DFT results

Q: What does harmonic transition-state theory on r²SCAN+rVV10//rev-vdW-DF2 give for AlH(CH$_2$CHCH$_2$)* → AlH* + CH$_2$CHCH$_2$* on Al-terminated NiAl(100) (remark: the same calculation in rev-vdW-DF2 missed its lab check on barriers; no saddle, as the path falls straight to the products)?
A: The lg(k$_{fwd}$/s⁻¹) at 200 °C is 13.0, the lg(k$_{fwd}$/s⁻¹) at 300 °C is 13.1, the lg(k$_{fwd}$/s⁻¹) at 400 °C is 13.0 and the log10 k$_b$ (s⁻¹ per site, unit coverages) at 300 °C is 6.4.